Computed values

Q: What does HSE06 ΔSCF give for an O atom (bonded to 3 Al at 1.73 to 1.90 Å; 2.2 Å from the defect's centre; 2.4 Å into the amorphous Al2O3 from the interface) at an O vacancy (charge 0; 1.9 Å into the amorphous Al2O3 from the interface) in a stack of non-crystalline Al2O3 on (001)-oriented In2O3 in the bixbyite structure (remark: atoms' shifts narrowly missed their lab check; one small model of the interface; includes this model's interface dipole)?
A: The core-level O 1s binding-energy shift (relative to the mean line inside the bixbyite In2O3 without the defect) is 0.75 eV.

Task: estimate the PBEsol ΔSCF on r2SCAN+rVV10 geometries result for an O atom (bonded to Mo; one of 2 alike) of intact adsorbed MoO2Cl2 on AlN(10-10), with one OH on each top Al and one H on each top N (coverage 1.08 per nm²) (remark: not checked against measurements; the surface is metastable, as it has a lower form).
Answer: core-level O 1s binding-energy shift (relative to O bonded to Mo in gaseous MoO2Cl2) -2.70 eV

Task: estimate the LAK ΔSCF on r2SCAN geometries result for an O atom (bonded to 1 Si at 1.69 Å, 1 Al at 1.84 Å and 1 Ta at 2.23 Å; bonded to the added Si; 2.1 Å into the amorphous Al2O3 from the electrode's outer plane) at Si on Al's site (2.9 Å into the amorphous Al2O3 from the electrode's outer plane) in a stack of amorphous Al2O3 between TaN(001) electrodes with 4.8 more O per nm² (remark: atoms' shifts narrowly missed their lab check; one small model of the interface; the stack has a lower, rebuilt form).
Answer: core-level O 1s binding-energy shift (relative to the same atom without the defect) 0.92 eV

Task: estimate the r2SCAN ΔSCF on HSE06 geometries result for an O atom (bonded to 2 Si at 1.62 to 1.64 Å with an angle of 146°; 4.3 Å from the defect's centre; 0.5 Å into the amorphous SiO2 from the interface) at a Si vacancy with added 2 H (charge -1; spin moment 1 μB; 3.4 Å into the Si from the interface) in a stack of structural model 3 of SiO2 on (001)-oriented Si (remark: atoms' shifts narrowly missed their lab check; one small model of the interface; the mean of any spin-split line).
Answer: core-level O 1s binding-energy shift (relative to the mean line inside the amorphous SiO2 without the defect) -1.17 eV

Q: What does HSE06 ΔSCF on r2SCAN geometries give for an O atom (neighbours Zn at 1.92 Å (which has 3 O), Zn at 2.01 Å (4 O), Zn at 2.05 Å (4 O), Zn at 2.07 Å (6 O); 2.24 Å from the defect) at an O vacancy with one H 3.2 Å away (charge -1; as H on metal; the missing O was bonded to 4 Zn; the metals nearest to the vacant site are Zn at 1.5 Å, Zn at 1.6 Å, Zn at 2.0 Å, Zn at 2.7 Å and Zn at 3.2 Å) in indium zinc oxide (amorphous, 1 In per 3 Zn) (remark: not checked against measurements; a learned potential made the glass; it may ionize in a larger cell; metals trap two of the electrons, and in HSE06 such forms are almost never as stable as charge +1; without the cell's charged background, about 0.2 eV higher per unit of positive charge)?
A: The core-level O 1s binding-energy shift (relative to its element's mean in the defect-free film) is -0.69 eV.

Q: What does r2SCAN ΔSCF on r2SCAN+rVV10 geometries give for an O atom (bonded to 2 Si of the surface; one of 2 alike) of reacted RuO4 (split into O2Ru (on Si) and 2 × O (on Si)) on F-covered Si(100)-p(2×1) with all dimers doubly occupied (one F per dimer Si) (coverage = 0.85/nm2) (remark: not checked against measurements; other products may be lower)?
A: The core-level O 1s binding-energy shift (relative to O bonded to Ru in gaseous RuO4) is -1.52 eV, the initial-state part of the O 1s shift (relative to O bonded to Ru in gaseous RuO4) is -0.53 eV and the final-state (screening) part of the O 1s shift (relative to O bonded to Ru in gaseous RuO4) is -0.99 eV.

Task: estimate the r2SCAN ΔSCF result for an O atom (of a hydroxyl; neighbours In at 2.26 Å (which has 6 O), In at 2.38 Å (6 O), In at 2.46 Å (6 O); H at 0.970 Å; 0.97 Å from the defect) at interstitial H (charge -1; as a hydroxyl; nearest metals In at 2.5 Å, In at 2.5 Å, In at 2.6 Å, In at 2.9 Å and In at 2.9 Å) in indium zinc oxide (amorphous, 5 In per 1 Zn) (remark: a learned potential made the glass; the structure isn't a minimum in HSE06; it may ionize in a larger cell; metals trap two of the electrons, and in HSE06 such forms are almost never as stable as charge +1; includes a lasting rearrangement of the glass; without the cell's charged background, about 0.2 eV higher per unit of positive charge).
Answer: core-level O 1s binding-energy shift (relative to its element's mean in the defect-free film) 1.30 eV

Q: What does LAK ΔSCF on r2SCAN geometries give for an O atom (neighbours Ga at 1.86 Å (which has 5 O), Ga at 1.88 Å (4 O), Zn at 2.03 Å (5 O); 3.64 Å from the defect) at interstitial H (charge -1; as H on metal; nearest metals Zn at 1.6 Å, Zn at 1.8 Å, Ga at 3.1 Å, Ga at 3.2 Å and Zn at 3.3 Å) in gallium zinc oxide (amorphous, 1 Ga per 1 Zn) (remark: not checked against measurements; a learned potential made the glass; usually not the lowest form at this charge; without the cell's charged background, about 0.2 eV higher per unit of positive charge)?
A: The core-level O 1s binding-energy shift (relative to its element's mean in the defect-free film) is -0.68 eV.

Task: estimate the r2SCAN ΔSCF result for an O atom (neighbours Ga at 1.83 Å (which has 4 O), Ga at 1.94 Å (4 O), In at 2.08 Å (5 O); 2.47 Å from the defect) at interstitial H (charge -1; as H on metal; nearest metals Ga at 1.6 Å, In at 2.0 Å, Ga at 2.7 Å, In at 2.7 Å and Ga at 3.3 Å) in indium gallium oxide (amorphous, 1 In per 1 Ga) (remark: not checked against measurements; a learned potential made the glass; usually not the lowest form at this charge; without the cell's charged background, about 0.2 eV higher per unit of positive charge).
Answer: core-level O 1s binding-energy shift (relative to its element's mean in the defect-free film) -0.08 eV

Q: What does HSE06 ΔSCF on r2SCAN geometries give for an O atom (neighbours Ga at 1.88 Å (which has 4 O), Ga at 1.88 Å (4 O), Zn at 1.95 Å (4 O)) in amorphous Ga-Zn oxide (Ga:Zn = 1:2) (defect-free, quenched sample 5) (remark: not checked against measurements; a learned potential made the glass)?
A: The core-level O 1s binding-energy shift (relative to its element's mean in the defect-free film) is 0.16 eV.

Q: What does r2SCAN ΔSCF give for an O atom (neighbours Ga at 1.82 Å (which has 5 O), Ga at 1.85 Å (4 O), In at 2.47 Å (6 O); 2.35 Å from the defect) at an O vacancy with one H 2.8 Å away (charge -1; as H on metal; the missing O was bonded to 3 In; the metals nearest to the vacant site are In at 1.6 Å, In at 1.8 Å, In at 2.3 Å, In at 3.2 Å and Ga at 3.6 Å) in amorphous In-Ga-Zn oxide (In:Ga:Zn = 3:1:1) (remark: not checked against measurements; a learned potential made the glass; it may ionize in a larger cell; metals trap two of the electrons, and in HSE06 such forms are almost never as stable as charge +1; without the cell's charged background, about 0.2 eV higher per unit of positive charge)?
A: The core-level O 1s binding-energy shift (relative to its element's mean in the defect-free film) is -0.12 eV.

Task: estimate the r2SCAN ΔSCF on HSE06 geometries result for an O atom (bonded to 2 Hf at 2.01 to 2.28 Å and 1 Zr at 2.09 Å; 3.2 Å from the defect's centre; 2.9 Å into the orthorhombic Hf0.5Zr0.5O2 from the interface) at an O vacancy (charge -2; 4.5 Å into the orthorhombic Hf0.5Zr0.5O2 from the interface) in a stack of amorphous SiO2 with an orthorhombic Hf0.5Zr0.5O2(100) overlayer (remark: atoms' shifts narrowly missed their lab check; one small model of the interface; the alloy is an ordered stand-in).
Answer: core-level O 1s binding-energy shift (relative to the mean line inside the orthorhombic Hf0.5Zr0.5O2 without the defect) -0.96 eV

Q: What does LAK ΔSCF on r2SCAN geometries give for a hydroxyl's O at interstitial H (charge -1; with two electrons trapped on metals) in amorphous oxide with a metal composition of In:Ga:Zn = 3:2:1 (remark: a learned potential made the glass; without the cell's charged background, about 0.2 eV higher per unit of positive charge; most sites may ionize in a larger cell; some sites aren't minima in HSE06; some sites include a lasting rearrangement of the glass; most sites are probably less stable than at charge +1)?
A: The core-level O 1s binding-energy shift (relative to its element's mean in the defect-free film, mean over the 6 sites where it's bonded to 1 In and 1 Ga) is 1.53 eV and the core-level O 1s binding-energy shift (relative to its element's mean in the defect-free film, mean over the 3 sites where it's bonded to 1 In, 1 Ga and 1 Zn) is 0.80 eV.

Q: What does HSE06 ΔSCF on HSE06+D3(BJ) geometries give for an O atom (bonded to 1 H at 0.98 Å and 2 Al at 1.78 to 1.94 Å; bonded to the added H; 1.1 Å into the amorphous Al2O3 from the interface) at a regular Sn-Al bond with added H (charge +1; 0.3 Å into the SnO from the interface) in a stack of amorphous-Al2O3/SnO(001) stack (remark: atoms' shifts narrowly missed their lab check; one small model of the interface; the passivant doesn't stay bonded at the defect; the named bond stays whole, and another breaks)?
A: The core-level O 1s binding-energy shift (relative to the same atom without the defect) is 1.86 eV.

Q: What does r2SCAN ΔSCF on HSE06 geometries give for an O atom (bonded to 1 H at 0.98 Å, 2 Al at 1.97 to 2.08 Å and 1 Ga at 1.98 Å; bonded to the added H; 0.8 Å into the amorphous Al2O3 from the interface at the Ga face (0001) of GaN) at an O vacancy with added 2 H (charge +2; 0.9 Å into the amorphous Al2O3 from the interface at the Ga face (0001) of GaN) in a stack of Al2O3/GaN(0001) stack (remark: atoms' shifts narrowly missed their lab check; one small model of the interface; the glass has partly ordered)?
A: The core-level O 1s binding-energy shift (relative to the same atom without the defect) is 3.39 eV.

Task: estimate the HSE06 ΔSCF result for an O atom (bonded to 1 H at 0.98 Å and 2 Al at 1.86 to 1.93 Å; bonded to the added H; 2.3 Å into the amorphous Al2O3 from the interface) at an O vacancy with added 2 H (charge +2; 1.0 Å into the amorphous Al2O3 from the interface) in a stack of Al2O3 film on the Si(001) substrate (remark: atoms' shifts narrowly missed their lab check; one small model of the interface; includes a wider rearrangement of the stack; the passivant doesn't stay bonded at the defect).
Answer: core-level O 1s binding-energy shift (relative to the same atom without the defect) 2.59 eV